Simulation summary

We ran DFT-r2SCAN on olivine-type Er$_{2}$ZnS$_{4}$ and found that its electron density of states mass is 1.1 m_e, its effective density of conduction states at 300 K is 2.7e+19 per cm³, its distance to the next conduction band is 0.00 eV, its hole mass is 0.81 m_e, its hole density of states mass is 0.89 m_e and its effective density of valence states at 300 K is 2.1e+19 per cm³.
When silver indium selenide (AgIn$_{5}$Se$_{8}$) in #5 is calculated with r2SCAN+rVV10, the electron effective mass is 0.14 m_e.
We ran DFT-r2SCAN on MnNiCuZn in F-43m and found that its unscreened plasma energy of free electrons is 7.28 eV, its lowest plasmon is 14.13 eV, its plasmonic quality −ε1/ε2 at 633 nm is 0.50, its sunlight absorbed by an opaque piece is 32 %, its daylight through a 10 nm film is 34 % and its mean interband ε2 from 800 to 2500 nm is 16.
When K$_{3}$Na(SeO$_{3}$)$_{2}$ in #164 is calculated with DFT-r2SCAN, the formation energy is -1.60 eV/atom.
We ran DFT-r2SCAN on the V-Rh-Ga compound V$_{3}$Rh$_{6}$Ga in #11 and found that its electrons per atom (filled shells, V 3d) is 3.7, its band centre from the Fermi level (filled shells, V 3d) is -2.33 eV, its electrons per atom (filled shells, Rh 4d) is 8.3, its band centre from the Fermi level (filled shells, Rh 4d) is -3.19 eV, its electrons per atom (filled shells, Ga 4s) is 1.1 and its band centre from the Fermi level (filled shells, Ga 4s) is -7.70 eV.
When CaLaPd8B2 in P6/mmm is calculated with DFT-r2SCAN, the electrons per atom (filled shells, B 2p) is 2.3 and the band centre from the Fermi level (filled shells, B 2p) is -4.62 eV.
We ran DFT-r2SCAN on the Mg-Ga-Sn compound MgGaSn$_{4}$ in #14 and found that its width of hyperbolic range is 0.00 eV and its mean interband ε2 from 800 to 2500 nm is 95.
We ran DFT-r2SCAN on the Co-Pt-Al compound Co$_{3}$PtAl$_{4}$ in #123 and found that its permittivity at 633 nm (ε1) is -0.11 and its permittivity at 633 nm (ε2) is 15.
When KGeO(PO4) in Pna21 is calculated with DFT-r2SCAN, the electron density of states mass is 0.48 m_e, the effective density of conduction states at 300 K is 8.4e+18 per cm³, the distance to the next conduction band is 0.63 eV, the hole mass is 5.9 m_e, the hole density of states mass is 9.9 m_e and the effective density of valence states at 300 K is 7.8e+20 per cm³.
We ran DFT-r2SCAN on the Y-Cu compound Y$_{7}$Cu$_{3}$ in #186 and found that its log moment slope with log volume is 0.28 and its hydrostatic bulk modulus is 52.6 GPa.
We ran DFT-r2SCAN on the Y-Ni compound Y$_{2}$Ni$_{17}$ in #194 and found that its volume is 12.2 Å³/atom.
When VP4 in C2/c is calculated with DFT-r2SCAN, the electron density of states mass is 2.1 m_e, the effective density of conduction states at 300 K is 7.7e+19 per cm³, the distance to the next conduction band of its spin is 0.04 eV, the hole mass is 0.94 m_e, the hole density of states mass is 1.0 m_e and the effective density of valence states at 300 K is 2.6e+19 per cm³.
When the Ca-Rh-Sn compound Ca$_{2}$Rh$_{4}$Sn$_{3}$ in #64 is calculated with DFT-r2SCAN, the plasma frequency is 2.61 eV, the rms Fermi velocity is 3.68 ×10⁵ m/s, the resistivity times mean free path is 28.1 ×10⁻¹⁶ Ω m², the lowest plasma frequency is 2.51 eV, the highest plasma frequency is 2.72 eV and the resistivity times mean free path along best axis is 27.1 ×10⁻¹⁶ Ω m².
We ran DFT-r2SCAN on the Hf-Co-Pd-Zn compound HfCoPdZn in #216 and found that its largest spin moment within a sphere is 1.51 μB.
We ran DFT-r2SCAN on the Y-Pd-Au compound YPd$_{4}$Au$_{2}$ in #139 and found that its mean interband ε2 from 800 to 2500 nm is 42.
We ran DFT-r2SCAN on niobium palladium sulfide (NbPdS$_{2}$) in #194 and found that its mean Bader basin volume (Pd) is 21.2 Å³, its mean Bader basin volume (Nb) is 12.7 Å³ and its mean Bader basin volume (S) is 19.0 Å³.
When ruthenium zinc silicide (Ru$_{2}$ZnSi$_{2}$) in #127 is calculated with DFT-r2SCAN, the plasma frequency is 4.79 eV, the rms Fermi velocity is 5.81 ×10⁵ m/s, the resistivity times mean free path is 13.2 ×10⁻¹⁶ Ω m², the lowest plasma frequency is 4.78 eV, the highest plasma frequency is 4.82 eV and the resistivity times mean free path along best axis is 12.7 ×10⁻¹⁶ Ω m².
When hafnium manganese boride (HfMn$_{2}$B$_{2}$) in #139 is calculated with DFT-r2SCAN, the sizes of spin moments (with spin-orbit coupling, Mn) is 2.32 μB.
We ran DFT-r2SCAN on dysprosium copper antimonide (DyCuSb$_{2}$) in #129 and found that its interband ε2 (3 eV) is 19 and its interband ε2 (5 eV) is 8.7.
We ran r2SCAN+U on Sr$_{3}$Co$_{2}$O$_{4}$Cl$_{2}$ in #139 and found that its bulk modulus is 73 GPa.
We ran DFT-r2SCAN on the Fe-Co-Pt compound Fe$_{2}$CoPt$_{6}$ in #69 and found that its log moment slope with log volume is 0.38 and its hydrostatic bulk modulus is 232 GPa.
We ran DFT-HSE06 on protactinium titanium chloride (PaTiCl$_{6}$) in #12 and found that its calculated band gap is 2.25 eV.
When V5Cr5P6 in Amm2 is calculated with DFT-r2SCAN, the mean Bader basin volume (V) is 10.3 Å³, the mean Bader basin volume (Cr) is 9.4 Å³ and the mean Bader basin volume (P) is 15.6 Å³.
When vanadium molybdenum silicide (V$_{6}$MoSi) in #200 is calculated with DFT-r2SCAN, the formation energy is -0.24 eV/atom.